crystal; symmetry; case; functional; remark; result
amorphous-phase MgAl2O4; -; reaction Mg-O + HF → Mg-F + H-O of one molecule with one Mg-O bond, representative site with a 2.2 Å Mg–O bond, target Mg bound to 5 O, leaving O bound to 2 Al and 2 Mg inclined at 90°, 95° and 106° to the bond, post-reaction; r2SCAN+rVV10; "a learned potential made the glass; other bonds change too; the molecule falls apart with no barrier"; "distance from the attacked Mg to the leaving O 3.10 Å; distance from the attacked Mg to the molecule's F 2.09 Å; distance from the molecule's F to the transferred H 3.60 Å; distance from the leaving O to the transferred H 0.98 Å"
gaseous Fe(CO)3(N2); -; name: tricarbonyl(dinitrogen)iron; CCSD(T)//ωB97X-D3(BJ); "not checked against measurements; spin-contaminated"; "vertical ionization energy 7.80 eV; vertical electron affinity 1.21 eV; adiabatic electron affinity 1.95 eV; anion vertical detachment energy 2.22 eV"
tetragonal SrTiO3(001) surface with SrO termination, bare to begin with, plus 0.8 adsorbed HBr per nm²; -; reaction HBr(g) → HBr(surface, split or whole), A = 1.21 nm² per surface cell; r2SCAN+rVV10; not checked against measurements; mean reaction energy (from zero up to this coverage) -2.87 eV
amorphous SiO2 with 4.1 OH per nm²; -; band of the antisymmetric C-H stretch of CH3 bonded to Si (4 modes per cell) at the reacting site after the step O-H* + SiMe3(NEt2) → O-SiMe2(NEt2)* + CH4, 1.5 nm² cell; PBEsol; "one small patch, and a learned potential made the glass; the product may have lower forms"; mean length of the stretching bonds 1.103 Å
amorphous multicomponent oxide with In, Ga and Zn cations in a mole ratio of 5:1:6; -; In atom (bonded to 6 O at 2.12 to 2.26 Å), melt-quench model no. 7, without defects; LAK on r2SCAN geometries; "such values missed their lab check, which had only other elements; a learned potential made the glass"; quadrupole coupling C_Q of ¹¹⁵In -119 MHz
pristine (-111) facet of m-HfO2; -; "C atom (bonded to H, 2 C and Ru; one of 7 alike) of intact adsorbed Ru(EtCp)2, adsorbed at a surface density of 0.76 × 10¹⁴ per cm²"; HSE06 ΔSCF on r2SCAN+rVV10 geometries; not checked against measurements; core-level C 1s binding-energy shift (relative to C bonded to H, 2 C and Ru in gaseous Ru(EtCp)2, a mean over 7 such atoms) 0.18 eV
gas-phase dissociative electron attachment e⁻ + TePh2 → TePh⁻ + Ph; -; -; B2GP-PLYP-D3(BJ)//ωB97X-D3(BJ); not checked against measurements; thermochemical threshold energy at 0 K 0.72 eV
orthorhombic NiSi; Pnma; complex of two aluminum atoms replacing two silicon atoms, MnP prototype, 96-site cell, d_pair = 2.98 Å, d_sites = 3.16 Å, 2 host atoms neighboring both defects; r2SCAN; -; displacement of Al off the lattice site 0.13 Å